DFT results

At the transition-state theory on rev-vdW-DF2//r2SCAN+rVV10 level, the reaction HfCp(NMe2)3 → C11H22HfN3* + H* (by C-H scission; HfCp(NMe2)3 = (cyclopentadienyl)tris(dimethylamido)hafnium) at a full inhibitor layer of HCOOH (bound by HCOOH → CHO2* + ½ H2; 7.6 per nm²), less one molecule per cell, on bare Ru(0001) (1.57 nm² cell, gas at 10 Pa) (remark: not checked against measurements; a product has no bond to the surface, and might desorb; an unconfirmed saddle; assumes that the H is carried off; the inhibitors move aside, over an unknown barrier; with estimated vibrations) shows a log10 of the net rate per site in s⁻¹, ignoring competing reactions (150 °C) of -7.1, a log10 of the net rate per site in s⁻¹, ignoring competing reactions (250 °C) of -7.1 and a log10 of the net rate per site in s⁻¹, ignoring competing reactions (350 °C) of -7.0.
According to transition-state theory on optB88-vdW//r2SCAN+rVV10, the reaction N-H* + HfCp2Me2 → N-Hf(C5H5)2Me* + CH4 (HfCp2Me2 = bis(cyclopentadienyl)dimethylhafnium) on a-Si3N4 with 4.3 NH2/nm² and 4.3 NH/nm² (in-plane cell area 1.16 nm², pressure of the gas 10 Pa) (remark: r2SCAN+rVV10 missed its lab check on sticking probabilities; its edge-sharing tetrahedra may be unusually reactive; one patch of a glass that a learned potential made; the slab has a lower form) has a log10 of the net rate per site in s⁻¹, ignoring competing reactions (150 °C) of -2.8, a log10 of the net rate per site in s⁻¹, ignoring competing reactions (250 °C) of -2.9, a log10 of the net rate per site in s⁻¹, ignoring competing reactions (350 °C) of -2.9 and a log10 of the net rate per site in s⁻¹, ignoring competing reactions (450 °C) of -2.9.
According to transition-state theory on optB88-vdW//r2SCAN+rVV10, the reaction O-H* + Ru(EtCp)2 → O-Ru(EtCp)* + EtCpH (Ru(EtCp)2 = bis(ethylcyclopentadienyl)ruthenium) at a full inhibitor layer of (3-aminopropyl)triethoxysilane (bound by APTES + H* → SiC7H18NO2* + C2H6O; 1.4 per nm²), less one molecule per cell, on amorphous SiO2 with 4.1 OH per nm² (1.45 nm² cell, gas at 10 Pa) (remark: not checked against measurements; one patch of a glass that a learned potential made; the product can fall back, so it assumes a further step that takes 1 s; the slab has a lower form; with estimated vibrations) has a log10 of the net rate per site in s⁻¹, ignoring competing reactions (150 °C) of -18.0, a log10 of the net rate per site in s⁻¹, ignoring competing reactions (250 °C) of -12.9 and a log10 of the net rate per site in s⁻¹, ignoring competing reactions (350 °C) of -10.8.
At the transition-state theory on rev-vdW-DF2//r2SCAN+rVV10 level, the reaction HfCp2Me2 → Hf(C5H5)2Me* + Me* (HfCp2Me2 = bis(cyclopentadienyl)dimethylhafnium) on a-Ta2O5 with an OH site density of 4.7 sites/nm² (in-plane cell area 1.27 nm², pressure of the gas 10 Pa) (remark: this method missed its lab check on sticking probabilities; one patch of a glass that a learned potential made; the product can fall back, so it assumes a further step that takes 1 s; the slab has a lower form; with estimated vibrations) shows a log10 of the net rate per site in s⁻¹, ignoring competing reactions (150 °C) of 0.0, a log10 of the net rate per site in s⁻¹, ignoring competing reactions (250 °C) of -3.0, a log10 of the net rate per site in s⁻¹, ignoring competing reactions (350 °C) of -5.0 and a log10 of the net rate per site in s⁻¹, ignoring competing reactions (450 °C) of -6.4.
At the transition-state theory on ωB97M-V//r2SCAN+rVV10 level, the reaction Si-H* + Ge2H6 → Si-GeH3* + GeH4 on H-passivated Si(100)-2×1 with each dimer atom bonded to one H (in-plane cell area 1.18 nm², pressure of the gas 10 Pa) (remark: r2SCAN+rVV10 missed its lab check on sticking probabilities; an upper limit; with estimated vibrations) shows a log10 of the net rate per site in s⁻¹, ignoring competing reactions (150 °C) of -26.5, a log10 of the net rate per site in s⁻¹, ignoring competing reactions (250 °C) of -21.3, a log10 of the net rate per site in s⁻¹, ignoring competing reactions (350 °C) of -17.7 and a log10 of the net rate per site in s⁻¹, ignoring competing reactions (450 °C) of -15.1.
At the transition-state theory on rev-vdW-DF2//r2SCAN+rVV10 level, the reaction [I]* + Ru(EtCp)2 → EtCp* + [I]Ru(EtCp) (Ru(EtCp)2 = bis(ethylcyclopentadienyl)ruthenium) at a full inhibitor layer of iodoethane (bound by EtI → C2H5* + I*; 2.7 per nm²), less one molecule per cell, on bare copper(111) (in-plane cell area 1.48 nm², pressure of the gas 10 Pa) (remark: not checked against measurements; an unconfirmed saddle; with estimated vibrations) shows a log10 of the net rate per site in s⁻¹, ignoring competing reactions (150 °C) of -27.7, a log10 of the net rate per site in s⁻¹, ignoring competing reactions (250 °C) of -21.8 and a log10 of the net rate per site in s⁻¹, ignoring competing reactions (350 °C) of -17.9.
At the transition-state theory on optB88-vdW//r2SCAN+rVV10 level, the reaction Mo(CO)6 → Mo(CO)5* + CO at a full inhibitor layer of benzenethiol (bound by PhSH + OH* → C6H5S* + H2O; 2.7 per nm²) on a-Al2O3 with an OH site density of 7.2 sites/nm² (in-plane cell area 1.11 nm², pressure of the gas 10 Pa) (remark: not checked against measurements; an unconfirmed saddle; one patch of a glass that a learned potential made; the slab has a lower form; with estimated vibrations) shows a log10 of the net rate per site in s⁻¹, ignoring competing reactions (150 °C) of -20.5, a log10 of the net rate per site in s⁻¹, ignoring competing reactions (250 °C) of -16.6 and a log10 of the net rate per site in s⁻¹, ignoring competing reactions (350 °C) of -14.0.
According to transition-state theory on r2SCAN+rVV10, the reaction Hf(OtBu)4 → C16H35HfO4* + H* (by C-H scission; Hf(OtBu)4 = tetrakis(tert-butoxo)hafnium) at a full inhibitor layer of bis(dimethylamino)dimethylsilane (bound by SiMe2(NMe2)2 → SiC4H12N* + C2H6N*; 1.3 per nm²), less one molecule per cell, on bare tungsten(110) (in-plane cell area 1.48 nm², pressure of the gas 10 Pa) (remark: not checked against measurements; assumes that the H is carried off; crowded by its periodic images; with estimated vibrations) has a log10 of the net rate per site in s⁻¹, ignoring competing reactions (150 °C) of 2.0, a log10 of the net rate per site in s⁻¹, ignoring competing reactions (250 °C) of 0.2 and a log10 of the net rate per site in s⁻¹, ignoring competing reactions (350 °C) of -1.0.
At the transition-state theory on rev-vdW-DF2//r2SCAN+rVV10 level, the reaction Ru(tmm)(CO)3 → Ru(tmm)(CO)2* + CO* (Ru(tmm)(CO)3 = tricarbonyl(trimethylenemethane)ruthenium) at a full inhibitor layer of HCOOH (bound by HCOOH → CHO2* + ½ H2; 5.6 per nm²) on bare TiN(100) (1.78 nm² cell, gas at 10 Pa) (remark: not checked against measurements; a product has no bond to the surface, and might desorb; no saddle was found; the product can fall back, so it assumes a further step that takes 1 s; the products lie above the transition state; with estimated vibrations) shows a log10 of the net rate per site in s⁻¹, ignoring competing reactions (150 °C) of -29.3, a log10 of the net rate per site in s⁻¹, ignoring competing reactions (250 °C) of -26.3 and a log10 of the net rate per site in s⁻¹, ignoring competing reactions (350 °C) of -24.2.
According to transition-state theory on rev-vdW-DF2//r2SCAN+rVV10, the reaction OH* + CF3COOH → O2CCF3* + H2O on a-HfO2 with an OH site density of 6.7 sites/nm² (in-plane cell area 1.19 nm², pressure of the gas 10 Pa) (remark: this method missed its lab check on sticking probabilities; an upper limit; no saddle was found; one patch of a glass that a learned potential made; with estimated vibrations) has a log10 of the net rate per site in s⁻¹, ignoring competing reactions (150 °C) of 4.4, a log10 of the net rate per site in s⁻¹, ignoring competing reactions (250 °C) of 4.3, a log10 of the net rate per site in s⁻¹, ignoring competing reactions (350 °C) of 4.3 and a log10 of the net rate per site in s⁻¹, ignoring competing reactions (450 °C) of 4.3.
According to transition-state theory on rev-vdW-DF2//r2SCAN+rVV10, the reaction [C6H5N]H* + Mo(NMe2)4 → [C6H5N]Mo(NMe2)3* + HNMe2 (Mo(NMe2)4 = tetrakis(dimethylamido)molybdenum) at a full inhibitor layer of aniline (bound by aniline → C6H6N* + ½ H2; 2.6 per nm²), less one molecule per cell, on bare molybdenum(110) (in-plane cell area 1.54 nm², pressure of the gas 10 Pa) (remark: not checked against measurements; an unconfirmed saddle; its electronic state is in doubt; with estimated vibrations) has a log10 of the net rate per site in s⁻¹, ignoring competing reactions (150 °C) of 1.6, a log10 of the net rate per site in s⁻¹, ignoring competing reactions (250 °C) of 0.3 and a log10 of the net rate per site in s⁻¹, ignoring competing reactions (350 °C) of -0.6.
According to transition-state theory on r2SCAN+rVV10, the reaction C4H9O2* + H2O → C4H10O2 + OH* at a full inhibitor layer of butanal (bound by butanal + H* → C4H9O*; 3.0 per nm²) on hydroxylated m-ZrO2(-111) surface (4.5 bridging OH/nm²) (in-plane cell area 1.33 nm², pressure of the gas 10 Pa) (remark: this method missed its lab check on layers' densities and losses; a higher saddle may lie on the way) has a log10 of the net rate per site in s⁻¹, ignoring competing reactions (150 °C) of -12.2, a log10 of the net rate per site in s⁻¹, ignoring competing reactions (250 °C) of -6.7, a log10 of the net rate per site in s⁻¹, ignoring competing reactions (350 °C) of -4.4 and a log10 of the net rate per site in s⁻¹, ignoring competing reactions (450 °C) of -2.8.
At the transition-state theory on HSE06-D3(BJ)//r2SCAN+rVV10 level, the reaction O-[C5H13O2Si]* + Ru(EtCp)2 → O-Ru(EtCp)* + [C5H13O2Si]EtCp (Ru(EtCp)2 = bis(ethylcyclopentadienyl)ruthenium) at a full inhibitor layer of trimethoxy(propyl)silane (bound by Si(nPr)(OMe)3 + H* → SiC5H13O2* + CH4O; 2.0 per nm²), less one molecule per cell, on amorphous WO3 slab with a surface OH density of 4.1 per nm², modeling the native oxide on tungsten (in-plane cell area 1.46 nm², pressure of the gas 10 Pa) (remark: not checked against measurements; from a constrained structure, not a true saddle; one patch of a glass that a learned potential made; the final products' energy is unknown; with estimated vibrations) shows a log10 of the net rate per site in s⁻¹, ignoring competing reactions (150 °C) of -51.5, a log10 of the net rate per site in s⁻¹, ignoring competing reactions (250 °C) of -41.9 and a log10 of the net rate per site in s⁻¹, ignoring competing reactions (350 °C) of -35.4.
At the transition-state theory on r2SCAN+rVV10 level, the reaction MoO2Cl2 → MoO2Cl* + Cl* at a full inhibitor layer of acetic acid (bound by AcOH → C2H3O2* + ½ H2; 6.8 per nm²) on bare cobalt(0001) (in-plane cell area 1.47 nm², pressure of the gas 10 Pa) (remark: not checked against measurements; from a constrained structure, not a true saddle; the adsorbed precursor is ionized, so this holds only at about one per cell; the product can fall back, so it assumes a further step that takes 1 s; the top may be a constrained point on the way into the layer; with estimated vibrations) shows a log10 of the net rate per site in s⁻¹, ignoring competing reactions (250 °C) of -13.8, a log10 of the net rate per site in s⁻¹, ignoring competing reactions (400 °C) of -13.7 and a log10 of the net rate per site in s⁻¹, ignoring competing reactions (550 °C) of -13.6.